DFT results

Q: What does r²SCAN give for trigonal VMo<sub>3</sub>N<sub>4</sub> in No. 164 (under biaxial strain of +2% in the (0001) plane, other dimensions fixed)?
A: The density of electronic states g(E) within roughly 0.2 eV on either side of the Fermi level is 0.427 states/eV per atom, the elastic strain energy is 18.48 meV atom⁻¹ and the mean in-plane stress (negative in compression) is 14.92 GPa.

Task: estimate the PBEsol result for rhombohedral InAlO<sub>3</sub> in No. 155 (uniaxial strain ε = +0.75% along [0001]).
Answer: electron effective mass m* 0.26 m₀

Task: estimate the r²SCAN result for a 2D slab of CoBr<sub>2</sub>.
Answer: ⟨d<sub>NN</sub>⟩ 2.587 Å, z<sub>max</sub> − z<sub>min</sub> of the atomic positions 2.851 Å, unit-cell parameter a 3.740 Å and average distance from the Br site to its 3 nearest neighbors 2.587 Å

Q: What does PBEsol give for zinc-blende AlAs in F-43m (+6.75% shear strain between [110] and [001])?
A: The elastic strain energy is 16.75 meV atom⁻¹ and the shearing stress (τ) is 3.465 GPa.

Task: estimate the PBE result for monoclinic ZrTa<sub>2</sub>Mo<sub>3</sub>C<sub>6</sub> in No. 10 (+2.4% (001) biaxial strain).
Answer: density of electronic states g(E) within roughly 0.4 eV on either side of the Fermi level 0.441 states/eV per atom

Q: What does GW (G0W0@PBE) give for c-Na<sub>3</sub>PSe<sub>4</sub>?
A: The calculated E<sub>gap</sub> is 2.36 eV.

Q: What does PBEsol give for monoclinic Cs<sub>4</sub>SnTeS<sub>3</sub> in No. 9?
A: The crystal density is 4.057 g/cm3, the ⟨d<sub>NN</sub>⟩ is 2.916 Å, the unit-cell parameter a is 17.27 Å, the b is 10.23 Å, the lattice constant c is 9.836 Å and the conventional unit-cell parameter β is 124.6 degrees.

Q: What does PBEsol give for tetragonal Rb<sub>2</sub>AgSbI<sub>6</sub> in No. 123?
A: The mean atomic volume is 41.6 Å³/atom.

Task: estimate the MACE-MPA-0 (machine-learned potential) result for cubic Ba<sub>2</sub>ZrTiO<sub>6</sub> in No. 225.
Answer: frequency of the lowest Γ-point optical mode (negative values denote imaginary frequencies) 59.31 cm⁻¹

Q: What does PBEsol give for rhombohedral Mn<sub>2</sub>NF in No. 166 (remark: not the ground state)?
A: The density of electronic states g(E) within roughly 0.2 eV on either side of the Fermi level is 0.750 states/eV per atom, the average Fermi velocity is 2.109 10⁵ m/s, the spin polarization near E<sub>F</sub> is -2.56 % and the max. atomic spin moment m<sub>s</sub> is 1.924 μB.

Task: estimate the SevenNet-l3i5 (machine-learned potential) result for rhombohedral ordered InP<sub>0.5</sub>Sb<sub>0.5</sub> in No. 160 (remark: without LO-TO splitting).
Answer: top zone-centre optical mode 296 cm⁻¹

Experiment gives Ge (Fd-3m) a shear modulus of 56.6 GPa (diamond, isotropic polycrystal average), a Young's modulus of 130.3 GPa (cubic, 298 K), a C44 of 67 GPa (cubic, single crystal, 298 K, adiabatic), a transverse speed of sound of 3.207 km/s (cubic, 0 K) and a Debye temperature of 366 K (cubic, 300 K).
Q: What does AM05 give for Ge?
A: The density of electronic states g(E) within roughly 0.2 eV on either side of the Fermi level is 0.015 states/eV per atom, the Voigt–Reuss–Hill shear modulus is 49.88 GPa, the aggregate Young's modulus Y (VRH) is 121.3 GPa, the elastic stiffness c44 is 62.40 GPa, the aggregate shear-wave velocity V<sub>S</sub> is 3.117 km s⁻¹ and the θ<sub>D</sub> from the mean sound velocity is 358.4 K.